With sX-LDA, we obtain for Sn₃CdZn₂O₆ (P3m1, #156) a calculated band-gap energy of 0.0 eV. With r2SCAN, we obtain for CaMg2AsBi (P3m1) a mean atomic volume of 27 A^3/atom.